Simulation summary

cubic RhThAs [P-43m] by MS2 → formation energy -0.47 eV/atom